DFT results

According to GGA-PBEsol, ScInN2 (space group Pmmn, #59) (-1% uniaxial strain parallel to [001]) has a lowest optical phonon at the zone centre (negative if imaginary) of 116.1 cm⁻¹, a mean lattice thermal conductivity at 300 K of 12.14 W/(m K) and a mean lattice thermal conductivity at 300 K with a single isotope of each element of 12.14 W/(m K).

According to MACE-MPA-0+D3(BJ) (machine-learned potential), C2BiO3 (space group C2/m, #12) (-0.8% equibiaxial strain in (100)) (remark: without LO-TO splitting) has a top optical phonon of 1753 cm-1.

According to GGA-PBEsol, CdGaBiTe2Se2 (space group C2, #5) has a bulk modulus of 34 GPa.

According to TM, Cd3Zn2SeSTe3 (space group Cm, #8) (remark: doubtful: it includes the strain energy of another functional's geometry) has an energy of formation of -0.41 eV/atom.